GeSiO4 [Cmmm] (+2% biaxial strain in the (001) plane) was studied in PBE+D3(BJ), where its frequency of the lowest Γ-point optical mode (negative values denote imaginary frequencies) equals 170.7 cm^-1.
Within DFT (LDA), Cd6Se5Te [R3] (uniaxial [0001] strain of -1%) is found to have a strain energy Es of 0.613 meV per atom and a uniaxial normal stress (compression negative) of -0.615 GPa.
Within RPBE, fcc Cu is found to have an elastic constant C44 of 71.87 GPa, a Poisson's ratio (Hill) of 0.333, a polycrystalline longitudinal sound velocity of 4.671 km/s, a polycrystalline transverse sound velocity of 2.340 km/s and a θD from the mean sound velocity of 337.2 K. As measured, Cu (Fm-3m) has a C44 of 75 GPa (cubic, single crystal, 298 K), a Poisson's ratio of 0.34 (fcc, 293 K), a longitudinal speed of sound of 5.01 km/s (approximate), a transverse speed of sound of 2325 m/s (fcc) and a Debye temperature of 343 K (fcc).
CuSnO2 [P4/nmm] was studied in DFT (LDA), where its electronic density of states near the Fermi level (within about 0.2 eV) equals 0.366 states/eV per atom.